Q: What does PBEsol on rescaled r2SCAN geometries give for a free-standing 0.68 nm thick (11-20) film of Ru in P63/mmc (5 atomic layers, with 5 N atoms/nm² adsorbed in an ordered layer on the top face) (remark: this method missed its lab check on elements' work functions)?
A: The WF (avg. of top and bottom faces) is 4.82 eV.